Calculated properties

transition-state theory on ωB97M-V//r2SCAN+rVV10 with a CCSD(T) cluster correction run on H-covered Si(001)-2×1, strained by +3.0% in its plane, reaction SiH4(g) + H* → SiH3* + H2(g) (exchange with a surface group; the molecule's Si atom gives one of its own H atoms to the leaving group, and takes the surface's) at a surface Si atom, 2.51 nm² cell (remark: not checked against measurements) finished: log rate (base 10, s⁻¹ per free site) with the gas at 1 Torr as the initial state, at 400 °C = -12.2, log rate (base 10, s⁻¹ per free site) with the gas at 1 Torr as the initial state, at 600 °C = -8.3, log rate (base 10, s⁻¹ per free site) with the gas at 1 Torr as the initial state, at 800 °C = -5.7, log rate (base 10, s⁻¹ per free site) with the gas at 1 Torr as the initial state, at 1000 °C = -4.0, base-10 logarithm of the rate constant (s⁻¹) at 400 °C, with the adsorbed state as the initial state = -5.3, base-10 logarithm of the rate constant (s⁻¹) at 600 °C, with the adsorbed state as the initial state = -1.1
transition-state theory on r2SCAN+rVV10 run on α-cristobalite SiO2(101) with a single-silanol density of 4.9 × 10^14 cm⁻², etch step (*O)2SiF2 + HCl(g) → (*O)SiClF2 + *OH (HCl breaking the Si-O back bond; once the site has reacted with 1 HF), 1.63 nm² cell (remark: this method missed its lab check on barriers) finished: lg(r/s⁻¹) per free surface site at 25 °C, starting from the gas at a pressure of 1 Torr = -16.7, lg(r/s⁻¹) per free surface site at 250 °C, starting from the gas at a pressure of 1 Torr = -8.6, lg(r/s⁻¹) per free surface site at 600 °C, starting from the gas at a pressure of 1 Torr = -4.2, base-10 logarithm of the forward rate constant in s⁻¹ at 25 °C, with the adsorbed state as the initial state = -14.7, base-10 logarithm of the forward rate constant in s⁻¹ at 250 °C, with the adsorbed state as the initial state = -3.3, base-10 logarithm of the forward rate constant in s⁻¹ at 600 °C, with the adsorbed state as the initial state = 2.7